DFT results

With HSE06 on r2SCAN+rVV10 geometries, we obtain for a Pca2_1 Hf<sub>0.5</sub>Zr<sub>0.5</sub>O<sub>2</sub> (011) slab in vacuum (8 cation layers) (P ∥ c, alternating Hf/Zr planes, ε<sub>biaxial</sub> = -3%, clean) (remark: not checked against measurements; it may have no barrier to the lower form; only metastable; the k-mesh can miss a band edge) an ionisation potential at the positive polar surface of 5.59 eV, an IE of the P⁻ face of 7.23 eV, an electron affinity E<sub>vac</sub> − E<sub>C</sub> on the side with positive bound polarization charge of 2.83 eV, a P− surface electron affinity of 4.47 eV and a theoretical bandgap (counting any surface states) of 2.76 eV. Calculations on a Pca2_1 HfO<sub>2</sub> (101) slab in vacuum (8 cation layers) (polarization along c, HCl adsorbed on both sides, 3 per side per 36 Å² surface cell) with r2SCAN+rVV10 (remark: the same calculation in HSE06 missed its lab check; it may have no barrier to the lower form; sensitive to the arrangement of H; only metastable; the k-mesh can miss a band edge) yield an E<sub>vac</sub> − E<sub>VBM</sub>(bulk) at the positive polar surface of 8.55 eV and a bulk-based ionization potential (IP) of the negative polar face of 9.14 eV.